Simulation summary

HSE06 hybrid DFT run on atomistic model 2 of the all-amorphous SiO₂-on-InGaZnO₄ stack, added F atom (bonded to 1 Zn at 2.05 Å and 1 In at 2.19 Å with an angle of 107°; 1.1 Å into the amorphous InGaZnO4 from the interface) at an O vacancy with added 2 F (charge 0; 2.0 Å into the amorphous InGaZnO4 from the interface) in a stack (remark: one small model of the interface) finished: IAO atomic charge of fluorine in the electronic ground state = -0.60 e